Computed values

compound, system, method, remark, result
amorphous In-Zn oxide (In:Zn = 1:3), "Zn atom (bonded to 4 O; 3.84 Å from the defect) at an O vacancy (charge 0; the missing O was bonded to 2 In and 2 Zn; nearest metals Zn at 1.5 Å, In at 1.9 Å, In at 2.4 Å, Zn at 2.6 Å and Zn at 3.0 Å)", LAK on r²SCAN geometries, such values missed their lab check; a learned potential made the glass; it may ionize in a larger cell; includes a lasting rearrangement of the glass, nuclear quadrupole coupling constant C_Q of ⁶⁷Zn 19.9 MHz
homogeneous gas-phase silylation step SnCl4 + Si2H6 → Sn(SiH3)Cl3 + SiH3Cl, -, transition-state theory with Eckart tunneling on PW6B95-D3(BJ)//ωB97X-D3(BJ), not checked against measurements, log₁₀ of the rate coefficient in cm³ molecule⁻¹ s⁻¹ at 100 °C in the high-pressure limit -35.7; log₁₀ of the rate coefficient in cm³ molecule⁻¹ s⁻¹ at 200 °C in the high-pressure limit -31.1; log₁₀ of the rate coefficient in cm³ molecule⁻¹ s⁻¹ at 300 °C in the high-pressure limit -28.1; log₁₀ of the rate coefficient in cm³ molecule⁻¹ s⁻¹ at 400 °C in the high-pressure limit -26.0
"O-vacancy complex with 2 N in place of 2 neighboring O, near the interface between amorphous HfO2 and the amorphous In2O3 beneath it", 0.6 Å into the a-In2O3 from interface 1, HSE06, one site in one model; this method missed its lab check, "Fermi-contact term A_iso for N-14, atom of highest spin density, q = +1 31.3 MHz"
gas-phase reaction TiCl3(NHEt) → TiCl3(NH2) + C2H4, -, r²SCAN-D4//PBE0-D3(BJ), not checked against measurements, one-step enthalpic barrier at 298 K 279.1 kJ mol⁻¹
"silicon (100) surface (2×1) whose dimers each carry one hydrogen atom and one NH2 group, with all the groups on the same side of the row", "surface Si atom (bonded to H and 2 Si, and to C of the adsorbate; 1.6 Å below the adsorbate-free surface's top heavy atom) beside reacted acetic acid (inserted into a surface Si-Si bond), areal coverage of 0.85 per square nanometer", HSE06 ΔSCF on r²SCAN+rVV10 geometries, other products may be lower, binding energy E_b of the silicon 2p3/2 level with respect to the vacuum level of the surface without adsorbates (calibrated to one measured line) 103.88 eV; Si 2p3/2 binding energy shift relative to the substrate peak 0.52 eV
reaction of HF with SiHF3 in water to give SiF4 and H2, "un-ionized molecules at 1 M in pure water, without explicit solvation", ωB97M-V/C-PCM//B3LYP-D4, checked against only a few measurements, Δ_rG(25 °C) -102.1 kJ mol⁻¹
Ta(NH3)Cl2* dissociation into TaCl2* + NH3* on the nitrogen-terminated (10-11) surface of ε-TaN, -, optB88-vdW//rev-vdW-DF2, "the same calculation in rev-vdW-DF2 missed its lab check; the barrier may be too low, as DFT didn't follow the whole path", activation barrier relative to the adsorbed reactant 0.42 eV
"surface reaction pentane-2,4-dionate(a) → CH3CCHC(CH3)O(a) + O(a) over Al/Sc-terminated Al3Sc(111)", acac: acetylacetonate, RPBE//rev-vdW-DF2, not checked against measurements, reaction energy at infinite separation of the adsorbed species -1.32 eV
pristine W(110), "N atom (bonded to H and 2 C, and to W of the surface) of intact adsorbed imidazole, areal coverage of 0.88 per square nanometer", RPBE ΔSCF on r²SCAN+rVV10 geometries, "its lab check passed, but had no case like this", "N 1s BE (vs. E_F, one-point calibration to experiment) 399.83 eV"
N-incorporated SiO2 on Si(110), "O atom (bonded to 2 Si at 1.61 to 1.64 Å with an angle of 161°; 3.1 Å from the defect's centre; 0.7 Å into the amorphous SiO2 from the interface) at a Si dangling bond (backed by three Si, a centre of the Pb family) (charge 0; spin moment 1 μB; 0.8 Å into the Si from the interface) in a stack", r²SCAN ΔSCF on HSE06 geometries, atoms' shifts narrowly missed their lab check; one small model of the interface; the mean of any spin-split line, ΔE_B(O 1s) relative to the same atom in the defect-free system -0.01 eV
Pb-doped rutile TiO2 with 2 Pb replacing Ti and 2 O vacancies per 8 formula units, "most stable of the configurations tested, unstressed, monoclinic Cm", DD-PBE0 on r²SCAN+rVV10 geometries, not checked against measurements; the rutile cell is probably only metastable; the rutile cell is partly reconstructed, calculated energy band gap 3.22 eV
gaseous SnF2(OH)2⁻, "doublet, anion of: difluorodihydroxotin", ωB97X-D3(BJ), -, vibrational zero-point energy 0.809 eV; min. harmonic vib. freq. 106 1/cm; harmonic wavenumber of the highest-frequency mode 3869 1/cm